Calculated properties

Q: What does PET-MAD-S 1.6 (machine-learned potential) give for HfN (space group F-43m) (+1.2% biaxial strain in the (001) plane)?
A: The strain-induced change in total energy is 3.263 meV per atom and the half-trace of the in-plane stress tensor (compression negative) is 2.908 GPa.